Formula	Space group	Functional	Elastic constant C44 [GPa]	Poisson's ratio (Hill average)	Longitudinal speed of sound in a polycrystal [km/s]	Transverse speed of sound in a polycrystal [km/s]	Elastic Debye temperature [K]
RhIn2	Fm-3m	LDA	32.90	0.375	4.198	1.877	231.9